Relaxed structures from a DFT study of Gd on Al's site in Al4Sb3As (P-43m)

They can include metastable forms and reference structures, such as a clean host or a free molecule. Learned potentials proposed many of the starting structures, and made any amorphous part.

A periodic cell (Al23As6GdSb18, charge -1, atomic moments summing to 0.3 μB), relaxed in r2SCAN+rVV10 with forces of up to 0.13 eV/Å left:
48
Lattice="-6.0351 -6.0351 6.0351 -6.0351 6.0351 6.0351 -6.0351 0 -12.0703" pbc="T T T"
Al -10.578 -1.394 -7.484
Al -7.454 1.506 -7.496
Sb -8.9 -2.835 -6.065
As -6.009 0.049 -6.057
As -12.051 0.007 -6.012
Sb -9.032 3.049 -6.02
Gd -10.764 -4.845 -4.955
Al -10.594 1.464 -4.593
Al -4.598 1.484 -4.62
Al -13.475 -1.457 -4.529
Al -7.4 -1.35 -4.547
Sb -3.072 0.029 -3.065
Sb -11.977 -2.968 -2.967
Sb -6.024 -3.001 -2.992
Sb -15.072 -0.001 -2.954
Sb -9.038 0.031 -2.994
Sb -12.032 3.041 -3.03
Al -4.56 -1.456 -1.447
Al -10.608 -1.378 -1.387
Al -13.479 1.501 -1.43
Al -7.465 1.468 -1.434
Al -10.588 4.611 -1.429
Sb -9.031 -2.963 0.041
As -12.073 0.042 0.045
As -6.026 -0.02 -0.028
Sb -9.06 3.006 0.023
Al -4.576 1.419 1.379
Al -13.528 -1.39 1.509
Al -7.451 -1.429 1.484
Al -10.615 1.453 1.49
Al -7.505 4.577 1.475
Sb -6.044 2.922 2.945
Sb -12.058 -3.003 3.028
Sb -9.044 0.001 3.046
Sb -2.993 0.049 2.987
Sb -6.007 -3.005 3.054
Sb -15.002 0.06 3.153
Al -7.564 -4.549 4.533
Al -4.602 4.463 4.508
Al -10.623 -1.435 4.615
Al -7.471 1.444 4.617
Al -13.457 1.489 4.693
As -6.441 5.635 5.655
Sb -9.043 -2.986 6.053
As -12.073 -0.021 6.096
Sb -9.132 2.92 6.058
Al -10.649 1.39 7.547
Al -7.585 4.475 7.494

A periodic cell (Al23As6GdSb18, charge +1, atomic moments summing to 0.5 μB), relaxed in r2SCAN+rVV10 with forces of up to 0.17 eV/Å left:
48
Lattice="-6.0351 -6.0351 6.0351 -6.0351 6.0351 6.0351 -6.0351 0 -12.0703" pbc="T T T"
Sb -9.054 0.064 -9.048
Al -7.394 1.515 -7.558
Sb -9.039 3.087 -6.071
Sb -9.018 -2.779 -6
As -12.079 0.045 -6.013
As -6.041 0.089 -6.01
Al -10.59 1.481 -4.61
Al -4.58 1.499 -4.589
Al -13.387 -1.513 -4.538
Al -7.431 -1.328 -4.524
Sb -11.807 -3.173 -3.159
Sb -12.031 3.105 -3.085
Sb -6.05 -3.006 -3.009
Sb -9.082 0.047 -2.983
Sb -3.071 0.013 -3.028
Sb -15.061 -0.044 -2.937
Sb -6.008 2.99 -2.919
Al -10.677 -1.458 -1.472
Al -13.463 1.625 -1.482
Al -4.601 -1.457 -1.442
Al -7.518 1.447 -1.395
Al -10.679 4.596 -1.36
Sb -9.061 -2.94 0.041
As -12.161 0.023 0.02
As -6.045 -0.017 -0.009
Sb -9.107 3.002 0.032
Gd -15.692 0.416 0.413
Al -1.558 -1.468 1.432
Al -4.574 1.422 1.386
Al -7.547 4.602 1.449
Al -7.467 -1.423 1.488
Al -10.661 1.431 1.481
Al -13.474 -1.473 1.604
Sb -6.149 2.886 2.9
Sb -6.023 -3.01 3.043
Sb -9.086 -0.012 3.037
Sb -15.062 0.055 3.279
Al -4.776 4.432 4.434
Al -7.554 -4.56 4.537
Al -4.613 -1.364 4.57
Al -7.541 1.432 4.621
Al -10.616 -1.426 4.651
Al -13.448 1.527 4.722
As -6.256 5.899 5.881
Sb -9.029 -2.984 6.076
As -12.067 -0.007 6.111
Sb -9.121 2.971 6.056
Al -10.62 1.408 7.55

A periodic cell (Al23As6GdSb18, charge -2), relaxed in r2SCAN+rVV10 with forces of up to 0.20 eV/Å left:
48
Lattice="-6.0351 -6.0351 6.0351 -6.0351 6.0351 6.0351 -6.0351 0 -12.0703" pbc="T T T"
Sb -8.996 0.044 -9.081
Al -10.548 -1.41 -7.474
Al -7.401 1.506 -7.512
Sb -8.993 -2.917 -5.976
As -12.046 0.004 -6.011
As -5.983 0.033 -6.047
Sb -8.98 3.006 -6.002
Gd -10.995 -5.018 -5.134
Al -7.417 -1.376 -4.569
Al -10.59 1.451 -4.582
Al -4.574 1.467 -4.582
Al -13.498 -1.446 -4.519
Sb -11.954 -2.994 -3.043
Sb -6 -2.98 -2.99
Sb -9.011 0.037 -2.983
Sb -2.978 0.128 -2.963
Sb -12.002 3.02 -2.974
Sb -15.084 0.02 -2.935
Al -4.512 -1.437 -1.452
Al -10.622 -1.394 -1.427
Al -13.504 1.521 -1.391
Al -7.442 1.497 -1.431
Al -10.532 4.649 -1.448
Sb -9.057 -2.953 0.04
As -12.074 0.031 0.035
As -6.014 -0.011 -0.047
Sb -9.04 3.03 0.037
Al -4.554 1.41 1.365
Al -13.539 -1.362 1.521
Al -7.46 -1.404 1.456
Al -10.618 1.457 1.475
Al -7.51 4.605 1.526
Sb -6.012 2.909 2.94
Sb -12.057 -2.976 3.019
Sb -6.013 -2.939 3.024
Sb -9.046 0.015 3.045
Sb -15.067 0.158 3.053
Al -4.529 4.403 4.523
Al -10.66 -1.393 4.622
Al -7.463 1.458 4.623
Al -7.404 -4.431 4.696
Al -13.495 1.51 4.661
As -6.58 5.378 5.5
Sb -9.084 -2.931 6.047
As -12.128 0.011 6.096
Sb -9.14 2.902 6.088
Al -7.555 4.418 7.545
Al -10.694 1.395 7.558

A periodic cell (Al23As6GdSb18, charge -3, atomic moments summing to 0.3 μB), relaxed in r2SCAN+rVV10 with forces of up to 0.16 eV/Å left:
48
Lattice="-6.0351 -6.0351 6.0351 -6.0351 6.0351 6.0351 -6.0351 0 -12.0703" pbc="T T T"
Sb -9.007 0.035 -9.07
Al -10.535 -1.406 -7.45
Al -7.41 1.502 -7.525
Al -10.537 4.482 -7.471
As -5.991 0.013 -6.076
As -12.046 0.017 -6.012
Sb -8.97 2.981 -5.989
Sb -9.033 -2.967 -5.937
Gd -11.125 -5.085 -5.175
Al -7.424 -1.399 -4.588
Al -10.589 1.447 -4.562
Al -4.605 1.467 -4.618
Al -13.485 -1.42 -4.504
Al -13.444 4.557 -4.502
Sb -11.958 -3.003 -3.044
Sb -5.995 -2.981 -2.984
Sb -9.006 0.021 -2.98
Sb -3.023 0.115 -3.012
Sb -15.078 0.026 -2.94
Sb -12.012 2.987 -2.945
Al -10.52 4.62 -1.46
Al -4.487 -1.455 -1.43
Al -10.632 -1.403 -1.427
Al -13.519 1.507 -1.361
Al -7.438 1.488 -1.428
Sb -9.05 -2.959 0.032
As -6.002 -0.016 -0.047
Sb -9.018 3.026 0.05
As -12.076 0.016 0.055
Al -4.56 1.409 1.39
Al -13.544 -1.389 1.535
Al -7.451 -1.403 1.453
Al -10.614 1.457 1.478
Al -7.478 4.603 1.538
Sb -12.045 -2.985 3.03
Sb -5.992 -2.93 3.018
Sb -9.035 0.016 3.049
Sb -15.106 0.136 3.01
Sb -5.97 2.941 2.984
Al -7.474 -4.405 4.617
Al -10.648 -1.394 4.632
Al -13.523 1.485 4.621
Al -7.46 1.474 4.631
As -6.687 5.408 5.344
Sb -9.081 -2.923 6.077
As -12.122 0.018 6.082
Sb -9.058 2.961 6.15
Al -10.662 1.408 7.539

A periodic cell (Al47As12GdSb36, charge +1, atomic moments summing to 0.5 μB), relaxed in r2SCAN+rVV10 with forces of up to 0.14 eV/Å left:
96
Lattice="6.0351 12.0703 6.0351 6.0351 6.0351 -12.0703 -6.0351 12.0703 -6.0351" pbc="T T T"
Sb 3.028 12.06 -15.069
Sb 0.003 15.08 -15.081
Sb 3.028 24.138 -15.074
Al 1.465 16.741 -13.615
Al 4.495 19.554 -13.607
Al 4.598 13.499 -13.502
Al 4.594 25.583 -13.509
As 0.033 12.046 -12.067
Sb -3.004 15.067 -12.057
Sb 3.016 15.138 -12.143
As 0.017 18.098 -12.062
As 5.959 18.123 -12.143
As 6.043 24.137 -12.058
Sb 3.092 8.996 -12.039
As 6.055 12.036 -12.044
Sb 3.04 21.135 -12.038
Al 1.466 13.549 -10.689
Al 4.575 16.662 -10.654
Al 7.406 19.544 -10.692
Al -1.446 16.657 -10.631
Al 1.449 19.556 -10.615
Al 4.613 22.696 -10.589
Al 7.487 25.578 -10.613
Al 4.588 10.636 -10.543
Sb 8.942 18.042 -9.159
Sb 2.974 12.112 -9.061
Sb 0.037 15.094 -9.099
Sb 6.005 15.076 -9.073
Sb 3.03 18.106 -9.055
Sb 3.036 6.018 -9.04
Sb 0.009 9.028 -9.035
Sb -3.01 12.054 -9.028
Sb 0.006 21.13 -9.042
Sb 6.064 21.112 -9.029
Sb 3.023 24.146 -9.039
Sb 5.944 9.207 -8.746
Al 10.516 19.412 -7.583
Al 1.44 10.619 -7.48
Al -1.362 13.485 -7.531
Al 4.578 13.512 -7.477
Al 1.463 16.643 -7.495
Al 7.447 16.628 -7.487
Al 4.599 19.541 -7.477
Al 1.46 22.692 -7.471
Al 7.533 22.66 -7.456
Al 4.613 25.567 -7.47
Al 4.537 7.457 -7.4
Al 7.518 10.724 -7.351
As 11.826 17.756 -6.271
Sb -2.692 15.265 -6.143
As 0.072 18.15 -6.074
As -0.004 6.01 -5.997
Sb -3.014 9.042 -6.028
Sb 2.969 9.055 -5.997
As 0.008 12.059 -6.018
As 5.993 12.107 -5.965
Sb 8.965 15.011 -6.045
Sb 3.025 15.093 -6.025
As 6.042 18.098 -6.024
Sb 3.061 21.146 -6.035
Gd -5.056 13.888 -5.076
Al 1.377 7.517 -4.569
Al 4.569 10.608 -4.571
Al -1.544 10.7 -4.566
Al 1.452 13.518 -4.583
Al 10.523 16.53 -4.591
Al 4.596 16.657 -4.571
Al 1.503 19.548 -4.627
Al 7.496 19.53 -4.572
Al 4.619 22.694 -4.568
Al 7.436 13.509 -4.531
Al -1.309 16.767 -4.545
Sb -3.196 12.285 -3.202
Sb 3.007 6.08 -3.061
Sb -0.01 21.048 -3.097
Sb -0.074 9.099 -3.012
Sb 3.013 12.071 -3.001
Sb 0.031 15.099 -2.994
Sb 6.033 15.11 -2.971
Sb 3.026 18.108 -3.008
Sb 0.025 2.958 -2.937
Al 1.519 4.608 -1.452
Al 4.59 7.479 -1.455
Al 1.414 10.628 -1.456
Al 1.439 22.566 -1.537
Al 4.589 13.509 -1.432
Al 1.475 16.659 -1.417
Al 7.497 16.661 -1.413
Al 4.595 19.529 -1.419
Sb 2.996 9.044 -0.024
As 6.043 12.065 0.012
Sb 3.034 15.077 0.035
Al 4.584 10.595 1.417
Al 1.457 7.473 1.459
Al 7.498 13.498 1.464
Al 4.607 16.627 1.504

A periodic cell (Al47As12GdSb36), relaxed in r2SCAN+rVV10 with forces of up to 0.12 eV/Å left:
96
Lattice="6.0351 12.0703 6.0351 6.0351 6.0351 -12.0703 -6.0351 12.0703 -6.0351" pbc="T T T"
Sb 0.003 15.1 -15.096
Al 1.46 16.645 -13.498
Sb 3.036 9.044 -12.066
As 0.006 12.069 -12.075
Sb -3.014 15.09 -12.068
Sb 3.021 15.068 -12.061
As 0.009 18.108 -12.069
Sb 3.032 21.137 -12.048
Al 4.582 10.638 -10.606
Al 1.452 13.509 -10.63
Al -1.44 16.659 -10.626
Al 4.587 16.656 -10.629
Al 1.455 19.556 -10.619
Al 4.596 22.706 -10.604
Sb 3.029 6.036 -9.06
Sb 0.004 9.055 -9.051
Sb 3.001 12.077 -9.05
Sb 0.017 15.081 -9.082
Sb 6.025 15.078 -9.059
Sb 3.029 18.107 -9.056
Sb 0.006 21.124 -9.051
Sb -3.023 12.072 -9.042
Sb 6.047 21.13 -9.048
Sb 3.02 24.151 -9.041
Sb 5.986 9.182 -8.909
Al 4.575 7.49 -7.46
Al 1.446 10.624 -7.478
Al -1.422 13.527 -7.499
Al 4.583 13.513 -7.48
Al 1.461 16.642 -7.502
Al 7.465 16.647 -7.486
Al 4.597 19.559 -7.485
Al 1.454 22.694 -7.48
Al 7.496 22.691 -7.475
Al 4.596 25.597 -7.481
Al 7.503 10.685 -7.409
Sb -2.867 15.226 -6.09
As 0.047 18.118 -6.068
As -0.003 6.034 -6.031
Sb 2.993 9.046 -6.025
Sb -3.024 9.065 -6.033
As 0.003 12.074 -6.03
As 6.006 12.081 -5.993
Sb 8.978 15.014 -6.049
Sb 3.022 15.088 -6.032
As 6.037 18.106 -6.033
Sb 3.042 21.141 -6.039
Gd -4.702 13.408 -4.717
Al 1.443 7.475 -4.589
Al -1.426 10.611 -4.576
Al 4.571 10.606 -4.578
Al 1.452 13.521 -4.582
Al 7.441 13.5 -4.552
Al 10.528 16.563 -4.614
Al -1.369 16.724 -4.569
Al 4.593 16.658 -4.584
Al 1.488 19.535 -4.632
Al 7.485 19.554 -4.587
Al 4.598 22.706 -4.58
Sb -0.011 21.049 -3.096
Sb 0.006 3.008 -3.001
Sb -3.013 6.037 -3.015
Sb 3.022 6.044 -3.039
Sb 0.012 9.032 -3.018
Sb 3.018 12.072 -3.011
Sb 0.024 15.103 -3.005
Sb 6.033 15.104 -2.997
Sb -3.011 18.106 -3.014
Sb 3.033 18.115 -3.018
Sb -2.895 12.021 -2.896
Al 1.466 4.606 -1.458
Al 4.593 7.478 -1.456
Al 1.445 10.621 -1.452
Al 1.422 22.598 -1.542
Al -1.441 7.479 -1.444
Al -1.396 13.545 -1.399
Al 4.586 13.523 -1.441
Al 1.469 16.672 -1.441
Al 7.492 16.67 -1.44
Al -1.446 19.547 -1.448
Al 4.59 19.563 -1.44
As 0.006 6.03 0.004
Sb 3.015 9.043 -0.014
As 0.016 12.067 0.012
As 6.039 12.071 -0.001
Sb 3.025 15.095 0.009
As 0.006 18.108 0.005
Al 1.453 7.48 1.45
Al 4.587 10.612 1.427
Al 1.433 13.527 1.43
Al 7.485 13.519 1.449
Al 4.597 16.655 1.459
Al 1.452 19.555 1.451
Sb 2.958 12.039 2.955
Al 4.502 13.483 4.501
As 5.772 11.793 5.771

A periodic cell (Al23As6GdSb18), relaxed in r2SCAN+rVV10 with forces of up to 0.24 eV/Å left:
48
Lattice="-6.0351 -6.0351 6.0351 -6.0351 6.0351 6.0351 -6.0351 0 -12.0703" pbc="T T T"
Al -7.407 1.543 -7.586
Sb -8.875 -2.724 -6.132
As -6.016 0.095 -6.06
Sb -9.036 3.079 -6.066
As -12.087 0.021 -6.004
Al -10.579 1.466 -4.628
Al -4.573 1.493 -4.622
Al -13.432 -1.504 -4.507
Al -7.386 -1.314 -4.549
Sb -11.83 -3.177 -3.212
Sb -3.082 0.008 -3.059
Sb -12.024 3.056 -3.076
Sb -9.061 0.027 -3.006
Sb -6.009 2.997 -2.985
Sb -15.064 -0.026 -2.921
Al -10.646 -1.5 -1.517
Al -4.592 -1.464 -1.452
Al -13.453 1.537 -1.459
Al -7.503 1.459 -1.43
Al -10.647 4.562 -1.374
Sb -9.032 -2.954 0.018
As -12.092 -0.017 -0.008
As -6.046 -0.013 -0.023
Sb -9.088 2.977 0.048
Gd -16.199 0.904 0.904
Al -4.594 1.438 1.38
Al -1.582 -1.515 1.464
Al -13.496 -1.448 1.53
Al -7.459 -1.428 1.48
Al -10.631 1.392 1.468
Al -7.527 4.579 1.463
Sb -3.036 0.075 2.998
Sb -6.096 2.926 2.955
Sb -12.064 3.014 3.006
Sb -6.024 -3.02 3.051
Sb -9.061 -0.021 3.052
Sb -14.925 -0.069 3.322
Al -7.597 -4.558 4.525
Al -4.711 4.498 4.512
Al -10.632 -1.44 4.627
Al -4.607 -1.357 4.561
Al -7.517 1.44 4.625
Al -13.414 1.506 4.721
As -6.378 5.82 5.823
Sb -9.049 -2.974 6.068
As -12.052 -0.02 6.122
Sb -9.14 2.949 6.063
Al -10.616 1.386 7.567

A periodic cell (Al23As6GdSb18, charge +1, net moment 1 μB), relaxed in HSE06 with forces of up to 0.11 eV/Å left:
48
Lattice="-6.0351 -6.0351 6.0351 -6.0351 6.0351 6.0351 -6.0351 0 -12.0703" pbc="T T T"
Al -7.468 1.488 -7.478
Sb -8.631 -2.605 -6.338
As -5.927 0.123 -6.061
As -12.109 0.026 -5.98
Sb -9.045 3.034 -6.014
Gd -10.581 -4.508 -5.065
Al -10.596 1.446 -4.584
Al -13.538 -1.439 -4.512
Al -7.294 -1.264 -4.531
Sb -3.063 -0.025 -3.058
Sb -12.034 -2.957 -2.966
Sb -9.039 0.011 -3.012
Sb -12.036 3.03 -3.009
Sb -15.138 0.003 -2.944
Al -13.426 1.367 -1.454
Al -10.582 4.633 -1.459
Al -10.574 -1.43 -1.407
Al -4.594 -1.45 -1.441
Al -7.475 1.457 -1.443
Sb -8.981 -2.984 0.012
As -6.037 -0.009 0
Sb -9.053 3.024 -0.016
As -12.029 -0.011 0.054
Al -10.563 -4.505 1.448
Al -4.607 1.446 1.415
Al -7.497 4.575 1.444
Al -13.508 -1.448 1.499
Al -7.461 -1.426 1.49
Al -10.588 1.471 1.464
Sb -12.048 -3.018 3.04
Sb -9.057 -0.002 3.041
Sb -3.026 0.04 3.027
Sb -15.052 0.056 3.027
Sb -12.056 3.018 3.017
Sb -6.079 2.958 2.981
Sb -6.055 -3.038 3.082
Al -7.58 -4.634 4.563
Al -10.619 -1.446 4.612
Al -4.666 -1.366 4.586
Al -13.485 1.451 4.61
Al -7.515 1.452 4.609
Al -4.64 4.477 4.554
As -6.304 5.757 5.876
Sb -9.04 -3.009 6.065
As -12.071 -0.011 6.066
Sb -9.136 2.959 6.052
Al -10.663 1.428 7.531
Al -7.605 4.479 7.535

A periodic cell (Al23As6GdSb18), relaxed in HSE06 with forces of up to 0.14 eV/Å left:
48
Lattice="-6.0351 -6.0351 6.0351 -6.0351 6.0351 6.0351 -6.0351 0 -12.0703" pbc="T T T"
Al -10.6 -1.398 -7.503
Al -7.498 1.496 -7.487
Sb -8.914 -2.84 -6.092
As -6.014 0.053 -6.065
As -12.064 0.016 -6.029
Sb -9.065 3.039 -6.019
Gd -10.703 -4.755 -4.701
Al -13.526 -1.405 -4.561
Al -7.414 -1.358 -4.564
Al -10.613 1.458 -4.583
Al -4.575 1.47 -4.623
Sb -3.065 -0.015 -3.082
Sb -6.032 -2.997 -3.007
Sb -15.094 0.026 -2.974
Sb -9.038 0.033 -3.008
Sb -12.056 3.035 -3.038
Sb -12.099 -2.855 -2.892
Al -4.581 -1.451 -1.455
Al -10.584 -1.364 -1.374
Al -13.485 1.491 -1.441
Al -7.476 1.471 -1.448
Al -10.613 4.563 -1.412
Sb -9.023 -2.983 0.02
As -6.034 -0.009 -0.024
Sb -9.063 2.988 0.027
As -12.067 0.046 0.051
Al -4.578 1.425 1.391
Al -7.493 4.567 1.445
Al -13.478 -1.468 1.473
Al -7.462 -1.432 1.471
Al -10.612 1.455 1.503
Sb -6.046 2.943 2.947
Sb -12.027 -3.032 3.024
Sb -6.025 -3.006 3.041
Sb -9.043 -0.005 3.04
Sb -3.004 0.033 2.981
Sb -14.911 -0.096 3.208
Al -7.569 -4.594 4.497
Al -4.611 4.491 4.494
Al -10.601 -1.452 4.603
Al -7.481 1.45 4.594
Al -13.443 1.482 4.668
As -6.318 5.758 5.755
Sb -9.026 -3.011 6.045
Sb -9.125 2.947 6.028
As -12.047 -0.024 6.079
Al -10.644 1.422 7.528
Al -7.583 4.492 7.462

A periodic cell (Al23As6GdSb18, charge -1, net moment 1 μB), relaxed in HSE06:
48
Lattice="-6.0351 -6.0351 6.0351 -6.0351 6.0351 6.0351 -6.0351 0 -12.0703" pbc="T T T"
Al -10.575 -1.397 -7.488
Al -7.457 1.509 -7.499
Sb -8.9 -2.834 -6.065
As -6.009 0.049 -6.057
As -12.051 0.007 -6.012
Sb -9.032 3.049 -6.021
Gd -10.76 -4.842 -4.952
Al -10.591 1.466 -4.589
Al -4.595 1.487 -4.616
Al -13.478 -1.46 -4.525
Al -7.404 -1.353 -4.543
Sb -3.072 0.029 -3.065
Sb -11.976 -2.968 -2.967
Sb -6.024 -3.001 -2.992
Sb -15.072 -0.001 -2.954
Sb -9.038 0.032 -2.994
Sb -12.031 3.041 -3.03
Al -4.557 -1.459 -1.45
Al -10.604 -1.381 -1.391
Al -13.482 1.504 -1.434
Al -7.468 1.471 -1.437
Al -10.585 4.608 -1.433
Sb -9.031 -2.962 0.041
As -12.073 0.042 0.045
As -6.026 -0.02 -0.028
Sb -9.06 3.006 0.023
Al -4.573 1.421 1.382
Al -13.532 -1.393 1.512
Al -7.454 -1.432 1.488
Al -10.612 1.455 1.493
Al -7.508 4.574 1.478
Sb -6.043 2.922 2.945
Sb -12.058 -3.003 3.028
Sb -9.044 0.002 3.046
Sb -2.993 0.05 2.987
Sb -6.007 -3.005 3.054
Sb -15.002 0.06 3.153
Al -7.568 -4.546 4.529
Al -4.598 4.46 4.504
Al -10.62 -1.438 4.611
Al -7.474 1.447 4.614
Al -13.46 1.492 4.69
As -6.441 5.635 5.655
Sb -9.043 -2.986 6.053
As -12.073 -0.021 6.096
Sb -9.132 2.921 6.058
Al -7.588 4.472 7.498
Al -10.646 1.392 7.551

A periodic cell (Al23As6GdSb18, charge +2), relaxed in HSE06:
48
Lattice="-6.0351 -6.0351 6.0351 -6.0351 6.0351 6.0351 -6.0351 0 -12.0703" pbc="T T T"
Al -7.516 1.575 -7.516
Al -10.605 -1.439 -7.436
As -12.046 0.017 -6.003
As -6.152 0.112 -5.99
Sb -9.099 3.13 -6.011
Sb -9.089 -3.026 -5.942
Gd -10.491 -5.32 -4.579
Al -13.429 -1.487 -4.552
Al -7.539 -1.418 -4.569
Al -10.614 1.494 -4.583
Al -4.603 1.5 -4.625
Sb -11.936 -3.094 -3.056
Sb -3.107 0.007 -3.083
Sb -12.096 3.09 -3.072
Sb -6.054 -2.995 -3.032
Sb -14.989 0.007 -2.986
Sb -9.078 0.044 -3.011
Al -10.618 -1.445 -1.472
Al -7.483 1.472 -1.482
Al -4.604 -1.426 -1.45
Al -13.522 1.554 -1.416
Al -10.832 4.65 -1.368
Sb -9.047 -2.955 0.028
As -6.041 0.033 -0.027
As -12.033 0.074 -0.031
Sb -9.016 3.114 -0.049
Al -13.429 -1.42 1.406
Al -7.444 -1.408 1.448
Al -1.565 -1.421 1.415
Al -4.577 1.46 1.398
Al -10.625 1.49 1.457
Al -7.462 4.636 1.478
Sb -6.003 -2.97 3.02
Sb -9.014 0.055 2.99
Sb -3.048 0.054 3.038
Sb -6.054 2.972 2.972
Sb -12.028 -2.964 3.056
Sb -14.646 -0.349 3.583
Al -7.602 -4.488 4.452
Al -10.576 -1.374 4.618
Al -7.447 1.451 4.621
Al -13.323 1.562 4.826
As -6.35 5.877 5.706
Sb -9.032 -2.968 6.042
Sb -9.087 2.996 5.996
As -11.939 0.017 6.177
Al -10.531 1.476 7.584
Al -10.647 -1.457 10.501

A periodic cell (Al23As6GdSb18, charge -2), relaxed in HSE06:
48
Lattice="-6.0351 -6.0351 6.0351 -6.0351 6.0351 6.0351 -6.0351 0 -12.0703" pbc="T T T"
Sb -9.019 0.063 -9.051
Al -7.361 1.608 -7.603
Al -10.604 -1.378 -7.48
As -6.043 0.082 -6.059
Sb -9.031 2.982 -6.061
Sb -9.052 -2.881 -5.986
Al -7.466 -1.358 -4.588
Al -10.603 1.442 -4.629
Al -4.579 1.471 -4.623
Al -13.427 -1.535 -4.417
Sb -11.767 -3.198 -3.221
Sb -11.984 3.108 -3.124
Sb -6.093 -2.981 -2.992
Sb -9.118 -0.014 -2.983
Sb -3.058 0.026 -3.029
Sb -15.08 0.014 -2.945
Sb -5.997 2.96 -2.942
Al -10.795 -1.483 -1.484
Al -4.606 -1.44 -1.451
Al -13.451 1.714 -1.502
Al -7.545 1.43 -1.424
Al -10.605 4.608 -1.401
Al -7.469 -4.526 -1.317
Sb -9.099 -2.905 0.021
As -6.057 -0.011 0.002
As -12.178 0.067 0.032
Sb -9.097 3.002 0.049
Gd -15.495 0.269 0.322
Al -1.505 -1.435 1.395
Al -4.559 1.419 1.403
Al -7.5 -1.417 1.499
Al -10.694 1.462 1.488
Al -7.531 4.602 1.47
Al -13.526 -1.514 1.634
Sb -6.12 2.895 2.941
Sb -9.105 0.01 3.049
Sb -6.048 -2.979 3.075
Sb -15.041 0.079 3.224
Al -4.75 4.444 4.5
Al -7.553 -4.557 4.597
Al -7.53 1.423 4.648
Al -10.645 -1.414 4.655
As -6.192 5.971 5.907
Sb -9.054 -2.938 6.096
As -12.067 0.016 6.127
As -6.078 -0.019 6.077
Sb -9.118 3.002 6.063
Al -10.634 1.447 7.575

A periodic cell (Al23As6GdSb18, charge -4), relaxed in HSE06 with forces of up to 0.10 eV/Å left:
48
Lattice="-6.0351 -6.0351 6.0351 -6.0351 6.0351 6.0351 -6.0351 0 -12.0703" pbc="T T T"
Al -7.135 -1.252 -10.481
Sb -9.014 0.015 -9.062
Al -7.433 1.501 -7.534
Al -10.523 -1.39 -7.422
Al -10.52 4.516 -7.449
As -5.997 0.006 -6.088
As -12.039 0.03 -5.987
Sb -8.968 2.974 -5.968
Sb -9.046 -2.98 -5.895
Gd -11.162 -5.098 -5.281
Al -7.418 -1.408 -4.581
Al -4.635 1.478 -4.632
Al -13.458 -1.418 -4.471
Al -10.587 1.462 -4.518
Sb -11.938 -3.064 -3.071
Sb -5.999 -2.983 -2.953
Sb -9.01 -0.005 -2.964
Sb -3.072 0.114 -3.04
Sb -15.053 0.029 -2.926
Sb -12.025 2.949 -2.884
Al -10.509 4.585 -1.451
Al -4.45 -1.475 -1.395
Al -10.657 -1.441 -1.435
Al -7.454 1.479 -1.406
Al -13.519 1.486 -1.302
Sb -9.048 -2.963 0.03
As -5.989 -0.018 -0.04
As -12.071 -0.017 0.099
Sb -8.995 3.034 0.095
Al -4.551 1.408 1.42
Al -7.454 -1.389 1.462
Al -10.609 1.461 1.503
Al -13.572 -1.4 1.582
Al -7.437 4.638 1.578
Sb -5.962 -2.9 3.011
Sb -15.189 0.147 2.974
Sb -5.951 2.957 3.012
Sb -12.051 -2.989 3.061
Sb -9.026 0.029 3.082
Al -7.549 -4.351 4.515
Al -13.562 1.454 4.593
Al -10.647 -1.383 4.656
Al -7.458 1.508 4.669
As -6.724 5.493 5.153
Sb -9.073 -2.906 6.109
As -12.095 0.063 6.094
Sb -8.926 3.082 6.234
Al -10.58 1.46 7.535

A periodic cell (Al23As6GdSb18, charge -3, net moment 1 μB), relaxed in HSE06 with forces of up to 0.11 eV/Å left:
48
Lattice="-6.0351 -6.0351 6.0351 -6.0351 6.0351 6.0351 -6.0351 0 -12.0703" pbc="T T T"
Sb -9.012 0.057 -9.046
Al -7.388 1.621 -7.575
Al -10.602 -1.376 -7.466
As -6.055 0.077 -6.058
Sb -9.059 2.978 -6.025
Sb -9.134 -2.871 -5.911
Al -7.489 -1.357 -4.595
Al -10.631 1.43 -4.606
Al -4.58 1.466 -4.628
Al -13.431 -1.536 -4.425
Sb -11.784 -3.185 -3.193
Sb -12.011 3.096 -3.096
Sb -6.102 -2.98 -3
Sb -15.09 0.005 -2.996
Sb -9.113 -0.011 -2.968
Sb -3.055 0.03 -3.029
Sb -5.984 2.952 -2.936
Al -10.789 -1.476 -1.467
Al -4.617 -1.433 -1.458
Al -13.506 1.732 -1.457
Al -7.551 1.445 -1.415
Al -10.609 4.625 -1.418
Sb -9.087 -2.93 0.007
As -6.067 -0.007 0.008
As -12.141 0.057 0.044
Sb -9.099 3.022 0.052
Gd -15.368 0.227 0.224
Al -1.475 -1.419 1.386
Al -4.555 1.415 1.406
Al -7.507 -1.429 1.499
Al -10.689 1.465 1.485
Al -7.522 4.608 1.467
Al -13.507 -1.515 1.642
Sb -6.117 2.896 2.94
Sb -6.041 -2.976 3.074
Sb -9.103 0.013 3.054
Sb -15.081 0.097 3.162
Al -4.737 4.453 4.486
Al -7.52 -4.585 4.596
Al -10.633 -1.425 4.661
Al -7.535 1.433 4.653
Al -13.515 1.477 4.68
As -6.125 5.991 5.934
Sb -9.035 -2.967 6.083
As -12.066 0.021 6.11
As -6.092 -0.019 6.07
Sb -9.119 3.024 6.057
Al -10.635 1.454 7.56
